Computed values

At the r²SCAN level, AlLiNa2P2 in P-4m2 shows a formation enthalpy of -0.74 eV/atom.
At the GGA-PBE level, CuPrBaTe3 in Cmcm shows a formation enthalpy of -1.26 eV/atom.
At the r²SCAN+rVV10 level, CuRbSb2Te4 in R3m shows a formation enthalpy of -0.31 eV/atom.
According to GGA-PBE, BaCaSn in Pnma has a formation enthalpy of -0.69 eV/atom.
According to GGA-PBE, Cr2F5 in Imma has a formation enthalpy of -2.46 eV/atom.
According to r²SCAN, Ba4K2Si2O9 in I4/m has a formation enthalpy of -2.88 eV/atom.
At the r²SCAN level, Na2BaO4 in I-42d shows a formation enthalpy of -1.49 eV/atom.
At the r²SCAN level, MnCs2I4 in P21/m shows a formation enthalpy of -1.42 eV/atom.
According to r²SCAN, PuF4 in Fmm2 has a formation enthalpy of -3.89 eV/atom. In experiments on PuF4 (monoclinic, C2/c), the formation enthalpy is -1734 kJ/mol.
According to GGA-PBE, MoGdO4Cl in C2/m has a formation enthalpy of -2.52 eV/atom.
At the GGA-PBE level, Cr2LiF6 in R3 shows a formation enthalpy of -2.57 eV/atom.
According to r²SCAN, ZrBaF6 in R-3 has a formation enthalpy of -4.14 eV/atom.
According to r²SCAN, HfMoO4(TeO3) in P3m1 (no spin) has a formation enthalpy of -2.26 eV/atom.
At the r²SCAN level, Hf2LiAsS3 in P-1 shows a formation enthalpy of -1.53 eV/atom.
According to r²SCAN, GaTaF6 in R3 (no spin) has a formation enthalpy of -3.04 eV/atom.
According to HSEsol, LuCsSiS4 in C2/m has a formation enthalpy of -1.53 eV/atom.
According to r²SCAN, FePuH8 in Fm-3m has a formation enthalpy of -0.10 eV/atom.
At the r²SCAN level, CrMg3N4 in Pmn21 shows a formation enthalpy of -0.88 eV/atom.
At the r²SCAN level, PdCs2I6 in I4/mmm shows a formation enthalpy of -0.93 eV/atom.
According to GGA-PBE, Fe7Pt in Im-3m has a formation enthalpy of -0.04 eV/atom.
At the r²SCAN+U level, CrAgK3O5 in Cmcm shows a formation enthalpy of -1.70 eV/atom.
According to r²SCAN+U, FeF3 in Pmmm has a formation enthalpy of -2.62 eV/atom. In experiments on FeF3 (trigonal, R-3c), the formation enthalpy is -1042 kJ/mol.
According to HSE, ThGe2O6 in C2/m has a formation enthalpy of -2.43 eV/atom.
According to r²SCAN, RuTh6Si2 in I4/mcm has a formation enthalpy of -0.46 eV/atom.